Computed values

compound  symmetry  theory  maximum phonon frequency at Γ (simulation cell) [cm⁻¹]
molybdenum dioxydichloride  Pmc2₁  LDA  979.8